Calculated properties

Within LAK on r2SCAN geometries, a Zn atom (neighbours O at 1.90, 1.98 and 2.06 Å; H at 1.62 Å; nearest metal Zn at 2.77 Å; 1.62 Å from the defect) at an O vacancy holding two H (charge 0; as two H on metals; the missing O was bonded to 2 In and 2 Zn; nearest metals In at 1.9 Å, In at 2.2 Å, Zn at 2.3 Å, Zn at 2.3 Å and Ga at 3.4 Å) in amorphous InGaZnO4 of low density (5.24 g/cm³) (remark: such values missed their lab check; a learned potential made the glass; the sign means little, as η is near 1) is found to have a ⁶⁷Zn quadrupole coupling C_Q (eQV_zz/h) of 25.0 MHz and a quadrupolar asymmetry parameter η_Q of 0.91.

Within DFT (r2SCAN), a Zn atom (bonded to 4 O; 2.79 Å from the defect) at an O vacancy holding one H (charge -1; as H on metal; the missing O was bonded to 1 In and 3 Zn; nearest metals Zn at 1.9 Å, Zn at 2.0 Å, Zn at 2.1 Å, In at 2.1 Å and Zn at 3.0 Å) in amorphous indium-zinc oxide (1:3 In:Zn) (remark: such values missed their lab check; a learned potential made the glass; it may ionize in a larger cell; metals trap two of the electrons, and in HSE06 such forms are almost never as stable as charge +1) is found to have a ⁶⁷Zn quadrupole coupling C_Q (eQV_zz/h) of 30.2 MHz and a quadrupolar asymmetry parameter η_Q of 0.18.

A Zn atom (bonded to 4 O and 1 H; to 4 O without the defect; 2.01 Å from the defect) at interstitial H (charge -1; as H on metal; nearest metals Zn at 1.6 Å, Zn at 2.0 Å, Ga at 2.5 Å, In at 3.2 Å and In at 3.2 Å) in a-In–Ga–Zn–O with cation ratio In:Ga:Zn = 4:2:3 was studied in HSE06 on r2SCAN geometries (remark: such values missed their lab check; a learned potential made the glass; usually not the lowest form at this charge), where its ⁶⁷Zn quadrupole coupling C_Q (eQV_zz/h) equals 11.4 MHz.

Within r2SCAN with semicore states, a Zn atom (bonded to 3 O at 1.90 to 1.94 Å) in amorphous In-Ga-Zn oxide (In:Ga:Zn = 2:1:1) (defect-free, quenched sample 3) (remark: such values missed their lab check; a learned potential made the glass) is found to have a ⁶⁷Zn quadrupole coupling C_Q (eQV_zz/h) of 56.5 MHz.

Within DFT (r2SCAN), a Zn atom (bonded to 3 O and 1 H; to 4 O without the defect; 1.77 Å from the defect) at an O vacancy holding one H (charge +1; as H on metal; the missing O was bonded to 1 In, 1 Ga and 2 Zn; nearest metals Zn at 2.0 Å, Zn at 2.0 Å, In at 2.2 Å, Ga at 2.5 Å and Zn at 3.4 Å) in a-In–Ga–Zn–O with cation ratio In:Ga:Zn = 1:1:2 (remark: such values missed their lab check; a learned potential made the glass) is found to have a ⁶⁷Zn quadrupole coupling C_Q (eQV_zz/h) of -23.4 MHz and a quadrupolar asymmetry parameter η_Q of 0.29.

A Zn atom (bonded to 4 O at 1.87 to 2.09 Å) in amorphous gallium-zinc oxide (1:2 Ga:Zn) (defect-free, quenched sample 1) was studied in LAK on r2SCAN geometries (remark: such values missed their lab check; a learned potential made the glass), where its ⁶⁷Zn quadrupole coupling C_Q (eQV_zz/h) equals -24.9 MHz.

A Zn atom (bonded to 4 O; 3.77 Å from the defect) at an O vacancy holding one H (charge -1; as H on metal; the missing O was bonded to 1 In and 2 Zn; nearest metals Zn at 1.8 Å, Zn at 2.0 Å, In at 2.2 Å, In at 3.2 Å and Zn at 3.3 Å) in amorphous In-Zn oxide (In:Zn = 1:2) was studied in LAK on r2SCAN geometries (remark: such values missed their lab check; a learned potential made the glass; it may ionize in a larger cell; metals trap two of the electrons, and in HSE06 such forms are almost never as stable as charge +1), where its ⁶⁷Zn quadrupole coupling C_Q (eQV_zz/h) equals 18.5 MHz.

A Zn atom (bonded to 4 O at 1.93 to 2.03 Å) in amorphous indium-zinc oxide (1:5 In:Zn) (defect-free, quenched sample 1) was studied in DFT (r2SCAN) (remark: such values missed their lab check; a learned potential made the glass), where its ⁶⁷Zn quadrupole coupling C_Q (eQV_zz/h) equals 23.9 MHz and its quadrupolar asymmetry parameter η_Q equals 0.55.